First-principles data

Compound  Space group  Case  Functional  Result
Ti2RuAl3(10-10) surface  P63/mmc, #194  13.2-Å-thick slab  GGA-PBEsol  γ_surf 1.7 J m-2
V7Mo  R-3m, #166  Fe substituting for Mo (Fe_Mo), 1 in every 4 substituted  HSE  substitution energy 0.8 eV